Computed values

LAK on r²SCAN geometries predicts that a Ga atom (bonded to 4 O; 3.72 Å from the defect) at an O vacancy (charge +2; the missing O was bonded to 2 Ga and 2 Zn; nearest metals Ga at 1.8 Å, Ga at 2.4 Å, Zn at 2.5 Å, Zn at 2.8 Å and Zn at 2.8 Å) in amorphous ternary oxide containing gallium and zinc in a mole ratio of 1 to 1 (remark: such values missed their lab check; a learned potential made the glass; includes a lasting rearrangement of the glass) has a C_Q (e²qQ/h) of ⁷¹Ga of -17.7 MHz.
r2SCAN predicts that an O atom (bonded to 4 In; to 3 In without the defect; 3.86 Å from the defect) at an O vacancy holding two H (charge +2; as one H on metal and a hydroxyl; the missing O was bonded to 2 In and 1 Zn; nearest metals In at 2.0 Å, In at 2.1 Å, Zn at 2.3 Å, In at 3.2 Å and Zn at 3.3 Å) in amorphous In-Ga-Zn-O (In:Ga:Zn = 5:1:3) (remark: such values missed their lab check; a learned potential made the glass) has a ¹⁷O quadrupole coupling constant (C_Q) of 2.04 MHz and an EFG asymmetry parameter η of 0.33.
ωB97M-V//r²SCAN+rVV10 predicts that the reaction PH3 → PH2* + H* on amorphous Al2O3 with 7.2 OH per nm² (1.11 nm² cell) (remark: r2SCAN+rVV10 missed its lab check on barriers; includes a surface proton's move; one patch of a glass that a learned potential made; the slab has a lower form) has an activation energy Ea referenced to the adsorbed state of 2.50 eV.
optB88-vdW//r²SCAN+rVV10 predicts that the reaction [C2H5O]* + Ru(tmm)(CO)3 → [C2H5O]Ru(tmm)(CO)2* + CO (Ru(tmm)(CO)3 = tricarbonyl(trimethylenemethane)ruthenium) at a full inhibitor layer of ethanol (bound by EtOH + OH* → C2H5O* + H2O; 5.6 per nm²) on Cu2O(100) surface bearing 5.6 bridging OH groups per nm², representing the native oxide of copper (1.43 nm² cell) (remark: not checked against measurements; from a constrained structure, not a true saddle) has a transition-state energy relative to the separated reactants of 3.58 eV and an activation energy Ea referenced to the adsorbed state of 4.10 eV.